Q: What does r²SCAN+rVV10 give for HgCdSe₂ in P4̄m2, #115?
A: The elastic shear modulus is 13 GPa and the Young's modulus (Y) is 37 GPa.

Q: What does r²SCAN+rVV10 give for Tl3AgCr4O14 in C2/c?
A: The elastic shear modulus is 15 GPa and the Young's modulus (Y) is 39 GPa.

Q: What does DFT (PBE) give for Pr₅Fe₂B₆ in R3̄m, #166?
A: The elastic shear modulus is 58 GPa and the Young's modulus (Y) is 140 GPa.

Q: What does DFT (r2SCAN) give for CuAl₂Si₂N₅ in P2₁, #4?
A: The elastic shear modulus is 128 GPa and the Young's modulus (Y) is 321 GPa.

Q: What does DFT (r2SCAN) give for La₂RhIn₈ in P4/mmm, #123 (no spin)?
A: The elastic shear modulus is 37 GPa and the Young's modulus (Y) is 93 GPa.

Task: estimate the r²SCAN+rVV10 result for Mg₃MnO₄ in Pmmn, #59.
Answer: elastic shear modulus 54 GPa and Young's modulus (Y) 144 GPa

Task: estimate the DFT (PBE) result for SmRu in Pm3̄m, #221.
Answer: elastic shear modulus 40.9 GPa and Young's modulus (Y) 109 GPa

Q: What does DFT (r2SCAN) give for NaHSe (sodium hydrogen selenide) in P3₁12, #151?
A: The elastic shear modulus is 5.8 GPa and the Young's modulus (Y) is 16 GPa.

Task: estimate the DFT (PBE) result for Y₂RuRhGa₂ in Pmn2₁, #31.
Answer: elastic shear modulus 33.6 GPa and Young's modulus (Y) 91 GPa

Task: estimate the DFT (PBE) result for K2NaAuTe2 in Ibam.
Answer: elastic shear modulus 5.9 GPa and Young's modulus (Y) 15 GPa

Q: What does DFT (r2SCAN) give for Lu3AgAu2In3 in P-62m?
A: The elastic shear modulus is 39 GPa and the Young's modulus (Y) is 102 GPa.

Task: estimate the r²SCAN+rVV10 result for NaTl₃Be₂F₈ in P3̄m1, #164.
Answer: elastic shear modulus 18 GPa and Young's modulus (Y) 48 GPa

Q: What does DFT (r2SCAN) give for KCu₂Au₃ in P6/mmm, #191?
A: The elastic shear modulus is 32 GPa and the Young's modulus (Y) is 85 GPa.

Q: What does DFT (r2SCAN) give for LuScNi₂Sn in Pmmn, #59?
A: The elastic shear modulus is 36 GPa and the Young's modulus (Y) is 98 GPa.

Task: estimate the DFT (r2SCAN) result for Sc₃MgRu₂ in P4/mmm, #123.
Answer: elastic shear modulus 43 GPa and Young's modulus (Y) 111 GPa

Q: What does DFT (r2SCAN) give for Ca₂Mg₃Zn₃Ge₃ in P6̄2m, #189?
A: The elastic shear modulus is 42.4 GPa and the Young's modulus (Y) is 102 GPa.